DFT results

Within r²SCAN+rVV10, Rh₂KSiP in Pnma, no. 62 is found to have a mass per unit volume of 5.03 g/cm^3, an E_hull (compound itself excluded from the hull) of 53 meV per atom, a cohesion energy of 4.90 eV/atom and a N(EF) of 0.24 per eV per atom.
V₂O₄H in Pm, no. 6 was studied in r²SCAN+U+rVV10, where its mass per unit volume equals 4.40 g/cm^3 and its E_hull (compound itself excluded from the hull) equals 26 meV per atom.